Calculated properties

Formula & Space group & System & Method & Remark & net magnetic moment of the simulation cell (spin only) [μB] & Highest spin moment of any atom [μB] \\
\hline
F$_{6}$GaK$_{2}$Tl & R-3, rhombohedral & F-site S (S$_{F}$), 1 in every 18 substituted & GGA-PBEsol & - & 1 & 0.424 \\
SiSSe & C2/m & As substituting for S, 25% As & optB86b-vdW & - & 1 & 0.332 \\
F$_{4}$Ni & P-1, triclinic & F-site O (O$_{F}$) (3-fold site), 1 in every 28 substituted & rVV10 & doubtful: it relaxed to a cell whose proportions differ from the given one's by over 8% & 15 & 1.751 \\
alpha-PbO & P4/nmm & Ag substituting for Pb, 12.5% Ag & PBEsol+D3 & - & 1 & 0.375 \\
scheelite-type GeHfO$_{4}$ & - & Ge-site Ir (Ir$_{Ge}$), 25% Ir-doped & mTASK & - & 1 & 0.724 \\
Rb$_3$KAu$_2$Sb$_2$ & No. 6 & Va$_\text{Rb}$ (q = 0) center (site 3 of 3), 32 atoms per supercell & r²SCAN+D3(BJ) & - & 1 & 0.072 \\
FeGeRuTi & F-43m, cubic & neutral missing Ti atom (v$_{Ti}$), supercell of 32 atoms & GGA-PBEsol & - & 1.9 & 0.568 \\
CuF$_{5}$Hg & P-1, triclinic & Hg-site Al (Al$_{Hg}$), 1 in every 4 substituted & r²SCAN & - & 1 & 1.115 \\
SSeSnZn & - & Se-site Br (Br$_{Se}$) in a sheet, 11.1% Br-doped & r²SCAN+rVV10 & doubtful & 0.500 & 0.033 \\
β-MgMoO$_{4}$ & - & Mg-site Na (Na$_{Mg}$) (site 1 of 2), 1 in every 8 substituted & r²SCAN+rVV10 & - & 1 & 0.386 \\
MgSc2HfO6 & R3 & In substituting for Hf, 1 in 4 & GGA-PBEsol & - & 0.999 & 0.098 \\
double perovskite La$_{2}$LiMoO$_{6}$ & - & O-site N (N$_{O}$) (site 2 of 3), 1 in every 24 substituted & HISS & - & 3 & 0.591 \\